crystal & space group & case & method & remark & result \\
\hline
reaction Co(CO)* → Co* + CO* on Si-terminated CoSi₂(111) precovered with 16.1 Si per nm² & - & 1.12 nm² of surface per periodic cell & rev-vdW-DF2 & this method missed its lab check on clean surfaces' barriers; the saddle has no imaginary mode on a rigid slab; the top lies below the separated reactants or products & coverage-induced shift of the transition-state energy from its clean-surface value, both relative to the gas phase 0.89 eV \\
amorphous Ga2O3 & - & Ga atom (neighbours O at 1.80, 1.84, 1.85 and 1.94 Å; nearest metal Ga at 2.96 Å; 2.4 Å from the defect) at interstitial H (charge +1; as a hydroxyl; nearest metals Ga at 2.3 Å, Ga at 2.4 Å, Ga at 2.4 Å, Ga at 2.5 Å and Ga at 2.9 Å) & r2SCAN meta-GGA & such values missed their lab check; a learned potential made the glass & ⁷¹Ga C_Q 29.8 MHz; asymmetry parameter η of the electric field gradient tensor 0.37 \\
CH3O adsorbed on Ru(0001) precovered with 1.3 hfac per nm² & - & 1.59 nm² cell, hfac: hexafluoroacetylacetonate & optB88-vdW//rev-vdW-DF2 & the same calculation in rev-vdW-DF2 missed its lab check on clean surfaces; the clean surface's cell may differ in width & ΔΔE_ads vs. clean surface (positive = weaker binding) -0.23 eV \\
formation of Rh(GeH₃)(CO)₄ from RhH(CO)₄ and GeH₂ via gas-phase insertion & - & - & ωB97X-D3(BJ) & - & entropy change of the reaction at 298 K and 1 bar -161.0 J/(mol K); ΔZPE_rxn 13.8 kJ mol⁻¹ \\
reaction Al(Me-amd)(CH3)* → Al(CH3)* + Me-amd* on Al/Cu-terminated θ-CuAl2(101) & - & Me-amd: N,N'-dimethylacetamidinate & r²SCAN+rVV10//rev-vdW-DF2 & this method puts whole depositions too far uphill & surface reaction energy ΔE, each adsorbate in its own cell 0.37 eV \\
formation of CH₃SiH(CH₃)SiHClCH₃ from SiH(CH₃)₃ and SiHCl via gas-phase insertion & - & - & ωB97X-D3(BJ) & - & q(Si) at the reaction center of the product molecule (Hirshfeld) 0.25 e \\
free-standing (010) slab of polar orthorhombic (Pca21) HfO₂ with 2 cation layers & - & polar c axis, 2 O replaced with F (2 F per O) on each face of a 26 Å² surface cell & HSE06 on r²SCAN+rVV10 geometries & not checked against measurements; it may have no barrier to the lower form; only metastable & surface energy σ (mean of both faces, relative to the crystal and free HF and H2O at 0 K) -0.86 J/m2; E_form referenced to monoclinic P21/c bulk and free molecular HF and H₂O at 0 K -630.9 meV per cation; absolute difference in E_vac between the top and bottom surfaces 0.02 eV \\
ordered Hf₀.₅Zr₀.₅O₂ & Pc & magnesium–nitrogen complex (Mg_Hf–N_O), polar orthorhombic phase, Hf and Zr in alternate (001) planes, charge +2, at a 3-fold site of O, C1 symmetry, local vibrational mode: the 2nd highest of 2, an asymmetric O-N-O stretch & r2SCAN meta-GGA & - & proportion of the vibrational mode's kinetic energy localised on the nitrogen of the defect 0.59; mode kinetic energy fraction on O at 1.37 Å from the defect's N 0.21; mode kinetic energy fraction on O at 1.35 Å from the defect's N 0.14 \\
amorphous SiO₂ with a surface OH density of 4.1 nm⁻² & - & band of the C-C stretch of CH3 bonded to C (mixed with the N-C stretch of CH2 bonded to C and N; the lower in wavenumber of 2 such; one mode per cell) at the reacting site after the step O-H* + (O)2Hf(NEtMe)2* → (O)3Hf(NEtMe)* + HNEtMe (earlier: Hf(NEtMe)4 binds at O-H and loses NEtMe as HNEtMe, then the grafted group loses NEtMe as HNEtMe to another O-H), cell covering 1.5 square nanometres & rev-vdW-DF2 & not checked against measurements; one small patch, and a learned potential made the glass; the product may have lower forms & infrared intensity per cell for polarization perpendicular to the surface 43 km/mol \\
reaction Rh(MeCp)(chd)* → Rh(chd)* + (MeCp)* on Rh(211) precovered with 7.9 O per nm² & - & 1.78 nm² cell, chd: 1,3-cyclohexadiene & harmonic transition-state theory on optB88-vdW//rev-vdW-DF2 & the same calculation in rev-vdW-DF2 missed its lab check on clean surfaces' barriers; the layer rearranges into a higher form than its reference, and a lower one may exist; an adsorbate's ring lies on the surface, and has nearly left its metal; may be too fast, as any rise to the separated fragments isn't counted & lg(k_fwd/s⁻¹) at 200 °C 11.8; lg(k_fwd/s⁻¹) at 300 °C 12.1; lg(k_fwd/s⁻¹) at 400 °C 12.3 \\
heavily doped ZnTe (F-43m) with 3.12% substitution of Zn by Li ([Li] = 5.6×10²⁰ cm⁻³) & - & non-SOC calculation, ordered array of charge-neutral dopants, undoped r2SCAN+rVV10 cell parameters & r2SCAN meta-GGA & not checked against measurements & calculated forbidden energy gap of the dopant-free host 1.862 eV \\
amorphous In-Ga-Zn oxide (In:Ga:Zn = 2:1:2) & - & O atom (bonded to 1 In, 1 Ga and 1 Zn; to 2 In, 1 Ga and 1 Zn without the defect; 2.38 Å from the defect) at an O vacancy (charge +2; the missing O was bonded to 2 In and 1 Zn; nearest metals In at 2.3 Å, Zn at 2.6 Å, Zn at 2.8 Å, In at 2.9 Å and Zn at 3.2 Å) & r2SCAN meta-GGA & such values missed their lab check; a learned potential made the glass & ¹⁷O quadrupole coupling constant (C_Q) 4.34 MHz; asymmetry parameter η of the electric field gradient tensor 0.68 \\
the aqueous cleavage of the Si-O bond of Si(OH)2F-OSiH3 (a cluster model of SiO2) by H3PO4 & - & 2 further explicit waters, etchant at 1 mol/L, associative path & ωB97M-V/SMD//B3LYP-D4 & this method missed its lab check & gas-phase electronic energy component of the Gibbs free energy of activation at 25 °C -69.9 kJ mol⁻¹; solvation part of ΔG_act (continuum model, T = 25 °C) 61.7 kJ mol⁻¹; zero-point correction to the Gibbs free energy barrier at 25 °C 4.6 kJ mol⁻¹; thermal correction to ΔH‡ at 25 °C (ZPE not included) -4.9 kJ mol⁻¹; ΔG‡ − ΔH‡ at 25 °C (entropic term, −TΔS‡) 64.0 kJ mol⁻¹ \\
Pt_5 cluster on the clean RuO₂(110) surface & - & most favorable stacked or standing-up configuration & DFT (PBEsol) & the slab's magnetism may be an artefact & d_min(Pt-Pt) in the cluster 2.54 Å; closest contact with a surface O atom 1.97 Å; cluster net charge from Bader analysis 0.95 e; Hirshfeld-partitioned net spin moment on the supported cluster 0.0 μ_B; adhesion energy relative to the free cluster frozen in its supported geometry (positive = bound) 9.13 eV \\
amorphous indium-gallium oxide (1:1 In:Ga) & - & O atom (bonded to 3 In and 1 Ga at 1.88 to 2.35 Å), defect-free quenched configuration #6 & r²SCAN with semicore states & such values missed their lab check; a learned potential made the glass & ¹⁷O quadrupole coupling constant (C_Q) 2.37 MHz \\
the reaction N(CH3)2* → CH3NCH2* + H* on Co/Si-terminated CoSi(100) precovered with 12.8 Si per nm² & - & 1.17 nm² cell & rev-vdW-DF2 & not checked against measurements; the surface itself rearranges & surface reaction energy ΔE, each adsorbate in its own cell 0.25 eV \\
Os₂Al₃ & I4/mmm & free-standing (101) slab, 1.88 nm thick,, 31 atomic planes, both surfaces truncated at the Al plane 0.59 Å above the next Al plane & PBEsol on rescaled r²SCAN geometries & functionals differ widely on its moments & N(E_F) 0.479 states/(eV atom) \\
Pt & Fm-3m & He trapped at a vacancy, He next to 12 Pt & PBEsol on rescaled r²SCAN geometries & not checked against measurements; run without spin, though r2SCAN would give the crystal moments & interstitial He–vacancy binding energy without zero-point correction (positive = attractive) 3.89 eV; He–vacancy binding energy (relative to interstitial He, positive for attraction, with r2SCAN ZPE correction) 3.91 eV \\
amorphous As2Se3 & - & reaction As-Se + NH3 → As-NH2 + H-Se of one molecule with one As-Se bond, lowest found in a search over such bonds & r²SCAN on r²SCAN+rVV10 geometries & the same calculation in r2SCAN+rVV10 missed its lab check on reaction energies; a learned potential made the glass & ΔE_r with respect to the isolated gas molecule and the empty glass host (exothermic if < 0) 0.66 eV \\
F-decorated O vacancy near the interface of amorphous HfO₂ on amorphous Al₂O₃ & - & in the amorphous HfO₂, 1.9 Å away from interface 1 & HSE06 hybrid DFT & one site in one model; this method missed its lab check & A_iso(177Hf) of the atom with the highest spin population, q = 0 221.3 MHz \\
wet-chemical Ge-Si bond oxidation in SiGe (GeH₂(OH)-SiH₃ cluster) by aqueous H₂O₂ containing HCl & - & stepwise oxidation by 1 molar preassociated etchant with 3 added explicit waters & LC-ωPBE-D3(BJ)/SMD//B3LYP-D4 & this method missed its lab check; the change with temperature is unreliable; ωB97M-V's barriers for Ge and SiGe are far above those from measured etch rates & log10 of the pseudo-first-order Eyring rate constant per bond in s⁻¹ at 80 °C and 1 mol/L preassociated etchant -6.7 \\
rutile GeO2 & P42/mnm & Al on Ge's site next to Ga on Ge's site, charge -1, spin 1/2, about Cs symmetry, nucleus: Al with 6 O at 1.84 to 1.98 Å, part of the defect, 1.98 Å from the atom with the most spin & HSE06 hybrid DFT & the isotropic part lacks core polarization & smallest-magnitude principal component of A(²⁷Al) -11.8 MHz; ²⁷Al principal hyperfine constant A_ii (middle in magnitude) -14.7 MHz; aluminum-27 A-tensor principal value with the largest magnitude -14.9 MHz \\
amorphous InGaZnO_x (In/Ga/Zn molar ratio 3/2/1) & - & 36 In atoms, defect-free quenched configuration #4 & r²SCAN with semicore states & such values missed their lab check, which had only other elements; a learned potential made the glass & all-site mean magnitude of C_Q (e²qQ/h) for ¹¹⁵In 225 MHz; mean indium-115 quadrupolar coupling magnitude C_Q for the 14 atoms with 5 oxygen nearest neighbours 218 MHz; mean indium-115 quadrupolar coupling magnitude C_Q for the 20 atoms with 6 oxygen nearest neighbours 222 MHz \\
carbon-doped oxide (SiCOH) with one CH3 per Si (amorphous Si₂₂C₂₂O₃₃H₆₆ model) & - & reaction Si-CH3 + CH3OH → Si-OCH3 + CH4 of one molecule with one Si-CH3 bond, single typical site: bond length 1.84 Å, Si under attack with 3 O and 1 C neighbors, departing C with 3 H and 1 Si neighbors and angles to the bond of 110°, 111° and 113° & transition-state theory on r²SCAN+rVV10 & not checked against measurements; the glass is a bond-switching model; may be several orders of magnitude too high; no tunnelling or back reaction & lg k at 25 °C (rate constant k in s⁻¹, reactant molecule already beside the bond) -22.4; log10(r/s⁻¹) for the per-bond rate r at 25 °C and an equilibrium gas pressure of 1 bar -27.5 \\
4H-SiC & P6₃mc & carbon–fluorine complex (C_Si–F_C), 4H polytype, charge +2, spin 1/2, on the hexagonal site of Si and the quasi-cubic site of C, about Cs symmetry, nucleus: C with 1 C at 1.57 Å and 3 Si at 1.92 to 1.97 Å, 1.57 Å from the atom with the most spin & HSE06 hybrid DFT & - & carbon-13 contact hyperfine coupling -24.1 MHz; b(¹³C) (where A∥ = a + 2b) -0.79 MHz; spin-up minus spin-down electron count in the atom's Voronoi cell 0.004 electrons; s contribution to the site's PAW-sphere spin magnetisation -0.004 electrons; p-orbital spin population in the atom's PAW sphere -0.013 electrons \\
reaction Mo(CH2CHCH2)Cp(CO)2* → Mo(CH2CHCH2)(CO)2* + (Cp)* on Mo(110) precovered with 4.6 O per nm² & - & 1.75 nm² of surface per periodic cell & harmonic transition-state theory on optB88-vdW//rev-vdW-DF2 & the same calculation in rev-vdW-DF2 missed its lab check on clean surfaces' barriers; the barrier may be too high, as the path starts above the reactants' lowest state; DFT didn't follow the whole path; may be too fast, as any rise to the separated fragments isn't counted & lg(k_fwd/s⁻¹) at 200 °C -9.3; lg(k_fwd/s⁻¹) at 300 °C -5.3; lg(k_fwd/s⁻¹) at 400 °C -2.5 \\
the aqueous cleavage of the Ge-Si bond of Ge(SiH3)(OH)2-SiH3 (a cluster model of SiGe) by water & - & 4 further explicit waters, in pure water, associative path & ωB97M-V/SMD//B3LYP-D4 & this method missed its lab check; in ωB97M-V/SMD it lies below a neighboring minimum, so is no barrier from that side & G_rel of the 1st TS (Ge–O formation with 2-fold H transfer, 25 °C, separated reactants as reference) 88.8 kJ mol⁻¹ \\
wurtzite GaN & P63mc & Cd on Ga's site next to In on Ga's site, charge +1, spin 1, about C1 symmetry & DD-PBE0 on HSE06 geometries & - & integrated spin density summed over all Cd sites 0.07 electrons; integrated spin density summed over all Ga sites -0.06 electrons; integrated spin density summed over all In sites 0.00 electrons; integrated spin density summed over all N sites 1.99 electrons \\
Ir(111), with a quarter layer of O in fcc hollows (2×2) & - & band of the C-H stretch of CH bonded to two C and Ru (the lower in wavenumber of 2 such; one mode per cell) at the reacting site after the step RuCp2 → C10H9Ru* + H* (RuCp2 dissociates at a C-H bond of a ring), 1.0 nm² cell & DFT (PBEsol) & such values missed their lab check in r2SCAN+rVV10; the product may have lower forms & harmonic frequency 3004 cm^-1 \\
Hf-N bond breaking by aqueous HF etchant on surface-oxidized Hf nitride (surface cluster model Hf(OH)₃-NHHf(OH)₃) & - & 3 additional explicit H₂O, etchant at 1 mol L⁻¹, path starting with binding of the new group at the metal center & ωB97M-V/SMD//B3LYP-D4 & this method missed its lab check; the metal has fewer neighbors than in many solids, so may react far more easily than its film; the metal may hold too few waters; ωB97M-V's barriers on metals are below measured ones; forms with a further bridge, which can be much lower, were left out & gas-phase electronic energy component of the Gibbs free energy of activation at 25 °C 90.6 kJ mol⁻¹; solvation part of ΔG_act (continuum model, T = 25 °C) -30.0 kJ mol⁻¹; zero-point correction to the Gibbs free energy barrier at 25 °C 1.3 kJ mol⁻¹; thermal correction to ΔH‡ at 25 °C (ZPE not included) -3.3 kJ mol⁻¹; ΔG‡ − ΔH‡ at 25 °C (entropic term, −TΔS‡) 6.9 kJ mol⁻¹ \\
wurtzite AlN & P63mc & Re on Al's site, net spin 1 μB at charge +1 and 0 μB at charge 0 & HISS & this method missed its lab check & (+1/0) CTL above the VBM 3.68 eV; (+1/0) CTL below the CBM 2.94 eV \\
bulk AlF₃ crystal & R-3c & etch reaction AlF3(s) + 3 CH3COOH(g) → Al(CH3COO)3(g) + 3 HF(g) & ωB97M-V//r²SCAN+rVV10 & only r2SCAN+rVV10 has a lab check's verdict & ΔE_overall per atom removed 2.83 eV \\